First-principles data

Formula, Space group, Theory, Energy of formation [eV per atom]
trigonal sodium hexachlorotitanate (Na2TiCl6), P-31m, r2SCAN+rVV10, -2.00
monoclinic AgSe, C2/m, r2SCAN+rVV10, -0.07
tetragonal HfNbSe, P4/nmm, r2SCAN+rVV10, -0.90
rhombohedral KErS2, R-3m, r2SCAN, -2.19
tetragonal PbEuTe2, P4/mmm, r2SCAN+rVV10, -1.23
rhombohedral TmBiS3, R-3, r2SCAN, -1.38
NaZnP, P4/nmm, r2SCAN+rVV10, -0.53
hexagonal NaReN2, P6_3/mmc, r2SCAN, -0.47
orthorhombic LuYCu4, Imm2, r2SCAN, -0.25
orthorhombic ordered Ba0.5Ca0.5H2, Pmc2_1, rev-vdW-DF2, -0.59
hexagonal BaPtCu, P6_3/mmc, r2SCAN, -0.52
hexagonal BaGaGe, P6_3/mmc, r2SCAN+rVV10, -0.66